With transition-state theory with Eckart tunneling on ωB97M-V//ωB97X-D3(BJ), we obtain for the gas-phase addition RuO4 + H2O → RuO3(OH)2 (remark: not checked against measurements; may be far slower at low pressure) a log₁₀ of the second-order rate constant (cm³ molecule⁻¹ s⁻¹) in the infinite-pressure limit at 100 °C of -31.4, a log₁₀ of the second-order rate constant (cm³ molecule⁻¹ s⁻¹) in the infinite-pressure limit at 200 °C of -27.5, a log₁₀ of the second-order rate constant (cm³ molecule⁻¹ s⁻¹) in the infinite-pressure limit at 300 °C of -24.8 and a log₁₀ of the second-order rate constant (cm³ molecule⁻¹ s⁻¹) in the infinite-pressure limit at 400 °C of -23.0.
Calculations on the etch step (*Ge)(*GeH)2GeH + NH3(g) → (*Ge)(*GeH)GeH(NH2) + *GeH2 (NH3 breaking the Ge-Ge chain bond) on H/Ge(110) at a coverage of one H on every top-layer Ge atom (1.36 nm² cell) with RPBE//r2SCAN+rVV10 (remark: r2SCAN+rVV10 missed its lab check on barriers) yield an Ea (from the adsorbed state) of 2.23 eV, a transition state energy ETS referenced to the free reactants of 2.28 eV, an Ea (reverse) of 0.53 eV and an overall activation barrier ΔE‡ (largest uphill difference between any state and a subsequent one) of 2.28 eV.
Calculations on wurtzite-type AlN with magnesium substituted on 16.7% and silicon on 16.7% of the cation sites ((0001) film at -1% biaxial strain, one quasi-random Al32Mg8Si8N48 cell) with r2SCAN+rVV10 yield a Q_Bader(Al), mean of 2.50 e, a Q_Bader(Mg), mean of 1.69 e, a Q_Bader(Si), mean of 3.15 e and a Q_Bader(N), mean of -2.47 e.
Calculations on the Mg–Sn pair (neutral atoms, isolated) (lowest electronic state found, relative to the separate atoms) with scalar-relativistic ωB97M-V (remark: not checked against measurements) yield a potential energy of interaction with the atoms 0.5 Å apart of 1145.0 eV, a potential energy of interaction with the atoms 0.6 Å apart of 660.1 eV, a potential energy of interaction with the atoms 0.7 Å apart of 409.8 eV, a potential energy of interaction with the atoms 0.8 Å apart of 264.1 eV, a potential energy of interaction with the atoms 0.9 Å apart of 166.1 eV and a potential energy of interaction with the atoms 1 Å apart of 105.2 eV.
With ωB97M-V//ωB97X-D3(BJ), we obtain for the gas-phase reaction HfCpCl3 + SiH3OH → Hf(OSiH3)Cl3 + CpH (second reactant: a molecular model of a lone silanol, in its smallest model; surface modeled: silica) (remark: not checked against measurements) a ΔH of reaction at 298 K of 6.4 kJ/mol, a Gibbs free energy of reaction at 100 °C and 1 bar of -0.1 kJ/mol, a Gibbs free energy of reaction at 200 °C and 1 bar of -0.9 kJ/mol, a Gibbs free energy of reaction at 300 °C and 1 bar of -1.6 kJ/mol and a Gibbs free energy of reaction at 400 °C and 1 bar of -2.0 kJ/mol.
With HSE06 on r2SCAN+rVV10 geometries, we obtain for HfO2:Ca (3.12 cat%) in the monoclinic P21/c phase with compensating V_O on 1.56% of sites (clamped to the polar phase's (001) plane at -3% biaxial strain, in its own lowest orientation, one quasi-random Hf31CaO63 cell) (remark: not checked against measurements) a computed E_gap (counting any defect levels) of 5.38 eV.
With LDA on r2SCAN geometries, we obtain for the (0001) intrinsic stacking fault with ...ABABCACA... stacking in CdS (cadmium sulphide) [No. 186] (under 3% compressive strain along the plane's normal, counting the work against that constant stress) (remark: not checked against measurements) a planar fault energy of 5.8 mJ/m².
With HSE06, we obtain for an O vacancy near the nitrided SiO2/4H-SiC interface (polar faces) (4.3 Å into the amorphous SiO2 from interface 2, the C face, (000-1), of 4H-SiC against nitrided SiO2, at a site bonded to 2 Si) (remark: one site in one model; this method missed its lab check) a Fermi contact coupling of 29Si at the atom carrying the most spin, charge state +1 of -1177.9 MHz.
Calculations on 4H-SiC (P63mc) with N on 6.25% of the C sites (3.0×10²¹ cm⁻³) (periodic array of neutral dopants, site beside 4 Si (quasi-cubic), at the undoped r2SCAN lattice, site symmetry 3m) with r2SCAN (remark: not checked against measurements; another form is close in energy, and other methods may prefer it) yield a spin-orbit-induced change in the band-filling energy EF − Ec of the undoped host at equivalent rigid-band electron doping of 0.000 eV.
Calculations on an ordered substitutional alloy with As occupying 1/8 of the Si sites in Si (silicon) [No. 227] (neutral Si7As cell of symmetry P-43m, in tension along [111], other stresses relaxed) with r2SCAN yield a dilatation at 1% applied strain in tension of 0.4 %, a dilatation at 2.5% applied strain in tension of 1.1 %, a dilatation at 5% applied strain in tension of 2.4 %, a dilatation at 7.5% applied strain in tension of 4.0 %, a dilatation at 10% applied strain in tension of 5.8 % and a dilatation at 12.5% applied strain in tension of 7.6 %.
Calculations on SiMe2(NMe2)2 adsorbed on bare monoclinic HfO2(-111) (coverage 0.76 per nm², intact) with r2SCAN+rVV10 (remark: at best metastable, as a reacted form is lower in r2SCAN+rVV10) yield a length of the shortest adsorbate-to-surface N-Hf bond of 2.56 Å, a largest Δd(Si-N) on adsorption of 0.094 Å, a largest Δd(C-N) on adsorption of 0.043 Å and a largest Δd(Si-C) on adsorption of -0.019 Å.
With TASK on r2SCAN+rVV10 geometries, we obtain for a shorted capacitor of tetragonal (P4mm) BaTiO3 (001) between RuO2-ended SrRuO3(001) electrodes (17 cation planes thick, ending in BaO, cubic perovskite SrRuO3 strained to fit the film, abrupt single-domain model, with Sr in place of all the outermost cations at its top interface, polarized away from the top interface) (remark: the same calculation in HSE06 missed its lab check; sensitive to spin) an electron SBH at the interface on the tail side of the polarization vector of 1.36 eV, an electron barrier height for polarization directed toward the interface of 0.47 eV, a p-type Schottky barrier with polarisation pointing away from the interface of 1.24 eV and a Φp (P pointing toward the interface) of 2.13 eV.
Calculations on an inhibitor layer of octylphosphonic acid (bound by OctPO3H2 → PC8H18O3* + ½ H2) on clean (110) facet of Mo (1.54 nm² cell) with RPBE//r2SCAN+rVV10 (remark: r2SCAN+rVV10 missed its lab check on layers' densities and losses) yield a mean reaction energy of the molecules added between 0 and 0.7 per nm² of -0.95 eV, a mean reaction energy of the molecules added between 0.7 and 1.3 per nm² of -0.84 eV, a mean reaction energy of the molecules added between 1.3 and 2 per nm² of -0.49 eV, a mean reaction energy of the molecules added between 2 and 2.6 per nm² of -1.00 eV, a mean reaction energy of the molecules added between 2.6 and 3.3 per nm² of -1.49 eV and a mean reaction energy of the molecules added between 3.3 and 3.9 per nm² of -0.43 eV.
Calculations on a C atom (bonded to 1 H at 1.08 Å and 3 C at 1.52 to 1.53 Å; 0.8 Å into the diamond from the interface) in a stack of SiO2 on diamond(111) with HSE06 ΔSCF (remark: atoms' shifts narrowly missed their lab check; one small model of the interface) yield a core-level C 1s binding-energy shift (relative to the mean line inside the diamond) of -0.61 eV.
With HISS, we obtain for regular Si-Si bond near the Si4O5N2/Si(001) interface (1.0 Å into the Si from interface 1, total charge 0, reaction: among the atoms of Si-Si + HCl, a step that breaks Si-Si and Cl-H and forms Si-H, Si-Cl and Si-H) (remark: one path at one site in one model; a more direct path may be much lower; not checked against measurements) a saddle-point energy relative to the neutral site and HCl at infinite separation of 1.26 eV.
Calculations on a Zn atom (neighbours O at 1.90, 1.90, 2.00 and 2.05 Å; nearest metal Zn at 2.54 Å; 3.83 Å from the defect) at interstitial H (charge 0; as H on metal; nearest metals Zn at 2.2 Å, In at 2.5 Å, In at 2.6 Å, In at 2.9 Å and Zn at 3.0 Å) in amorphous In-Zn oxide (In:Zn = 1:2) with LAK on r2SCAN geometries (remark: a learned potential made the glass; the structure isn't a minimum in HSE06; this form is never the stable one in HSE06) yield a s-channel spin population in the atom's projector augmented-wave sphere of 0.002 electrons, a p spin population ρp inside the atom's PAW sphere of 0.003 electrons and a l = 2 spin population in the atom's PAW augmentation sphere of 0.003 electrons.
With r2SCAN+rVV10 with PBEsol's Born charges and ε∞, we obtain for anatase TiO2 ((100) film at -1% biaxial strain, space group Imma, the ideal anatase cell's axes, single domain at 0 K and fixed strain) (remark: this method missed its lab check) an average static permittivity ⟨εs⟩ of 46.5, a through-thickness static relative permittivity of 64.5, a static dielectric constant along a of 64.5, a total (electronic + ionic) dielectric constant along b of 48.4 and a static permittivity εc of 26.5.
Calculations on interstitial H next to interstitial H in CaF2 [Fm-3m] (in its lowest form at each charge) with HSE06 (remark: the pair may not be bound; not checked against measurements) yield a (+2/0) charge transition level above the VBM at -1.5% hydrostatic volume change of 3.959 eV, a (+2/0) charge transition level above the VBM at +1.5% hydrostatic volume change of 4.064 eV, a (+2/0) transition level above the valence band maximum under -2% biaxial (001) in-plane strain, for the lowest-energy orientation of 3.880 eV, a (+2/0) transition level above the valence band maximum under +2% biaxial (001) in-plane strain, for the lowest-energy orientation of 4.052 eV, a (+2/0) charge transition level above the VBM at -1% strain under uniaxial stress along [110], most favorable defect orientation of 4.018 eV and a (+2/0) charge transition level above the VBM at +1% strain under uniaxial stress along [110], most favorable defect orientation of 4.050 eV.
With CCSD(T)//ωB97X-D3(BJ), we obtain for the gas-phase dissociative ionization e⁻ + Al(vinyl)Cl2 → AlCl2 + C2H3⁺ + 2 e⁻ (remark: not checked against measurements) a minimum energy thermochemically required for the reaction at 0 K of 12.57 eV.
With CCSD(T)//ωB97X-D3(BJ), we obtain for the gas-phase dissociation IrMeCl2 → IrMeCl + Cl (remark: not checked against measurements; a ground state's spin is unsure) a bond dissociation energy at 0 K of 3.63 eV.
Calculations on an extra Tl atom in hydrogenated amorphous silicon carbonitride (SiCN:H) with 39% H (Fermi level at mid-gap) with DD-PBE0 on r2SCAN geometries (remark: not checked against measurements; the glass is a bond-switching model) yield a lowest-energy charge state of 1 e.
With rev-vdW-DF2 on r2SCAN+rVV10 geometries, we obtain for one Co atom on unsupported monolayer h-BN with one missing N atom (remark: the same calculation in r2SCAN+rVV10 missed its lab check) a binding energy at the most stable site, relative to the free atom (positive = bound) of 5.49 eV, a saddle-point energy for permeation relative to the free atom of -2.45 eV, an energy at the global minimum site vs. adatom on the pristine sheet of -4.93 eV and a saddle-point energy for permeation through the sheet, relative to an adatom on the pristine sheet of -1.89 eV.
Calculations on an O atom (bonded to 2 In and 2 Zn; to 2 In and 1 Zn without the defect; 2.98 Å from the defect) at an O vacancy holding one H (charge -1; as H on metal; the missing O was bonded to 1 In, 1 Ga and 2 Zn; nearest metals Ga at 1.5 Å, In at 1.9 Å, Zn at 2.2 Å, In at 3.0 Å and In at 3.6 Å) in amorphous indium gallium zinc oxide with an atomic ratio of In:Ga:Zn = 2:1:2 with HSE06 on r2SCAN geometries (remark: such values missed their lab check; a learned potential made the glass; metals trap two of the electrons, and in HSE06 such forms are almost never as stable as charge +1) yield a ¹⁷O QCC (C_Q) of -2.74 MHz.
Calculations on Ru(C6H6)(chd) adsorbed on Ru/Si-terminated CsCl-type RuSi(110) (chd: 1,3-cyclohexadiene) with optB88-vdW//rev-vdW-DF2 (remark: the same calculation in rev-vdW-DF2 missed its lab check) yield a ΔE_ads (negative for stable adsorption) of -0.91 eV and a formation energy referenced to solid Ru and gas-phase CH4 and H2 of 12.82 eV.
Calculations on KCu4As2 [No. 166] (r2SCAN structure) with r2SCAN + SOC yield an average carrier speed at the Fermi level of 6.87 ×10⁵ m/s.
Calculations on ScGe2 [Cmcm] ((111) top surface, current in that plane and perpendicular to [10-1], single crystal with fully diffuse surfaces) with r2SCAN + a Boltzmann size-effect model (remark: not checked against measurements; its bulk resistivity comes from a calculation that missed its lab check) yield an electrical resistivity at T = 295 K for a square cross-section interconnect line with 5 nm width of 74.3 uOhm cm, an electrical resistivity at T = 295 K for a square cross-section interconnect line with 10 nm width of 51.9 uOhm cm and an electrical resistivity at T = 295 K for a square cross-section interconnect line with 20 nm width of 40.8 uOhm cm.
With r2SCAN+rVV10//rev-vdW-DF2, we obtain for the elementary step HCHO* + * → HCO* + H* on Ir(111) (remark: not checked against measurements) a surface reaction energy ΔE, each adsorbate in its own cell of -0.71 eV.
Calculations on the gas-phase protolysis SiH3N(CH3)2 + HI → SiH2IN(CH3)2 + H2 with PBE0-D3(BJ)//ωB97X-D3(BJ) (remark: the same calculation in ωB97M-V missed its lab check on activation energies) yield an enthalpic barrier at 298 K from infinitely separated reactants along the singlet reaction path of 85.3 kJ/mol.
With ωB97M-V/SMD//B3LYP-D4, we obtain for HF-mediated Si–O bond hydrolysis in Si(OSiH3)F2–OSiH3 (SiO2 cluster model) in water (3 further explicit waters, etchant at 1 mol/L, associative path) (remark: this method missed its lab check) a Gibbs free energy of association of the separated reactants into the reactant complex at 25 °C of 33.0 kJ/mol, a ΔG of TS1 for Si-O bond formation at 25 °C with respect to the separate reactants of 46.0 kJ/mol, a ΔG of the first intermediate (adduct) vs. separated reactants at 25 °C of 38.7 kJ/mol, a ΔG(separated reactants → TS2) at 25 °C with 2 H transfers in TS2 of 56.9 kJ/mol, a relative free energy at 25 °C of the adduct formed as the second intermediate, with the sum of the isolated reactants set to zero of 40.9 kJ/mol and a free energy of adduct intermediate IM3 with respect to the isolated reactants at 25 °C of 57.5 kJ/mol.
With LC-ωPBE-D3(BJ)/SMD//B3LYP-D4, we obtain for the aqueous cleavage of the In-O bond of In(OH)2(H2O)-OGa(OH)2(H2O) (a cluster model of an oxide of In, Ga, Zn or Sn, such as IGZO or ITO) by oxalic acid (3 further explicit waters, etchant at 1 mol/L, a path on which the metal first binds the new group) (remark: this method missed its lab check; includes the metal's uptake of water; the metal may hold too few waters; forms with a further bridge, which can be much lower, were left out) a Gibbs free energy of association of the separated reactants into the reactant complex at 25 °C of -15.3 kJ/mol, a ΔG of TS1 for In-O bond formation at 25 °C with respect to the separate reactants of 9.8 kJ/mol, a ΔG of the first intermediate (bond unbroken, new non-aqua ligand on the metal) vs. separated reactants at 25 °C of -48.5 kJ/mol, a relative Gibbs energy ΔG of INT2 (bond uncleaved, incoming non-water group bound to the metal, 25 °C, separated reactants as zero) of -109.9 kJ/mol, a Gibbs free energy of TS3 (In-O bond cleavage) relative to the separated reactants at 25 °C of -39.5 kJ/mol and a Gibbs free energy change from the separated reactants to the product complex at 25 °C of -77.5 kJ/mol.
With r2SCAN-D4/SMD//B3LYP-D4, we obtain for the aqueous cleavage of the Si-N bond of Si(OH)3-N(SiH3)2 (a cluster model of silicon nitride) by water (helped by H2PO4⁻) (3 further explicit waters, etchant at 1 mol/L, associative path) (remark: this method missed its lab check; the change with temperature is unreliable; ωB97M-V's Si-N barriers are far below those from measured etch rates) a log₁₀(k_TST/s⁻¹) per bond (80 °C, [etchant] = 1 M) of -0.1 and a log₁₀(k_TST/s⁻¹) per bond (160 °C, [etchant] = 1 M) of 0.3.
With ωB97M-V with measured sublimation enthalpies and rev-vdW-DF2's formation energy of the solid, we obtain for the reaction Sc(acac)3(g) + 6 AlH3(N(CH3)3)(g) → Al3Sc(s) + 3 AlH2(acac)(g) + 6 N(CH3)3(g) + 6 H2(g) (acac: acetylacetonate) (remark: this method missed its lab check) an enthalpy of reaction at 298 K of 1.32 eV.